Simulation summary

* AcKO4Si [No. 62]: r2SCAN bulk modulus B_0 94 GPa
* CaCuN [No. 47]: r2SCAN V/N 15.2 Å3/atom
* K2NiF4-type Ca2GeO4, Ru in an interstitial position (Ru_{i}): r2SCAN, against HSE06's band edges donor ionization energy ΔE_D from the conduction band edge 1.56 eV, deepest defect energy level (above the VBM or below the CBM, whichever is closer) 2.15 eV
* Hg3Nb4Re4Ti4 (001) surface [No. 139]: r2SCAN (remark: on (001), nearest to Hg) DFT-r2SCAN reaction barrier for H2 dissociation starting from the free molecule and clean surface 1.39 eV, H2 dissociation TS energy (r2SCAN) 1.39 eV
* S16Ti15 [No. 8]: r2SCAN (remark: the magnetic order is undecided) total magnetic moment per atom 0.00 Bohr magnetons per atom
* Co5Ni4 [No. 139], neutral vacancy on the Ni sublattice (V_{Ni}), under nickel-rich conditions: r2SCAN E_form 1.67 eV
* MnNiO3 [No. 12]: r2SCAN+U maximum local moment m_max 2.69 Bohr magnetons, saturation magnetization 0.68 T, lowest energy among non-FM spin configurations, referenced to FM -30 meV per magnetic atom; vs experimental value: MnNiO3 (R-3): ordered moment 2.2 μB (for Mn, neutron diffraction); MnNiO3 (ilmenite, R-3): saturation magnetisation 0.126 T (298 K)
* CaAg7BeIn23As16Se16 [P1]: HSEsol ρ_calc 5.63 g/cm3, energy relative to competing phases 35 meV per atom
* TaNi5Be2 [Cmmm], (110) surface: RPBE adsorption energy of atomic hydrogen at the GGA-RPBE level -0.53 eV
* BiNi4Sb3 [No. 187]: r2SCAN ρ_calc 9.51 g/cm3, energy relative to competing phases 14 meV per atom, cohesive energy per atom 3.74 eV/atom, D(E_F) 0.48 per eV per atom
* C3In2N6 [No. 5]: r2SCAN bulk modulus B_0 70 GPa
* Re2W7 [No. 139]: r2SCAN V/N 15.7 Å3/atom
* LaIr2Si [I41/amd], (114) surface: r2SCAN work function Φ 3.87 eV
* AsP3S6 [No. 11]: HSE06+D3 calculated direct gap E_g^dir 2.95 eV, calculated band gap in the presence of spin-orbit coupling 2.83 eV, ρ_calc 2.69 g/cm3, energy relative to competing phases 21 meV per atom
* NdYC [R-3m]: rev-vdW-DF2 (remark: 4f moments left out) total magnetic moment per atom 0.00 Bohr magnetons per atom
* V10S21 [P-1]: r2SCAN+rVV10 V/N 18.6 Å3/atom
* CrSnAsO6 [P42nm]: HSE06 calculated direct gap E_g^dir 3.87 eV, ρ_calc 6.15 g/cm3, energy relative to competing phases 33 meV per atom
* As2O7Ti [No. 5], neutral vacancy on the O sublattice (V_{O}): HSE06 net moment change per monovacancy (ΔM_vac) 0.00 Bohr magnetons
* Al2InSb3 [No. 186]: DD-r2SCANH with spin-orbit coupling E_g^dir − E_g (DD-r2SCANH) 0.07 eV
* C3Nb4Sn2 [No. 164]: r2SCAN+rVV10 total magnetic moment per atom 0.00 Bohr magnetons per atom
* In2N5Ti4 [No. 164]: r2SCAN formation energy from the elements -1.40 eV/atom
* L21 AlNi2Ta (111) surface, spin-restricted: r2SCAN specific surface energy 2.31 J m-2
* FeRh3 (111) surface [No. 221]: r2SCAN work function Φ 4.86 eV
* Cd3HgSe4Te2Zn2 [No. 115]: r2SCAN+rVV10 modulus of elasticity in shear 17 GPa, E 47 GPa
* F2Sc [No. 14]: r2SCAN ρ_calc 3.34 g/cm3, energy relative to competing phases 241 meV per atom, cohesive energy per atom 5.47 eV/atom
* RaNbO3 [Pm-3m], (310) surface: r2SCAN specific surface energy 1.34 J m-2
* CdN2Si [No. 33]: G0W0 with spin-orbit coupling calculated electronic band gap 3.09 eV
* CePt8 [R32], neutral Pt vacancy, Pt-rich: r2SCAN E_form 0.58 eV
* SrLaSc2O5F [Cmc21]: r2SCAN V/N 13.5 Å3/atom
* Ba4O13Sc6 [No. 45]: r2SCAN ρ_calc 4.98 g/cm3, energy relative to competing phases 58 meV per atom, cohesive energy per atom 6.50 eV/atom
* O6Rh3Tl [No. 63]: r2SCAN ρ_calc 6.56 g/cm3, energy relative to competing phases 56 meV per atom, cohesive energy per atom 4.42 eV/atom, D(E_F) 0.70 per eV per atom
* C8InNb5Sc4Zr [No. 10]: r2SCAN ρ_calc 5.77 g/cm3, energy relative to competing phases 91 meV per atom, cohesive energy per atom 6.85 eV/atom, D(E_F) 0.47 per eV per atom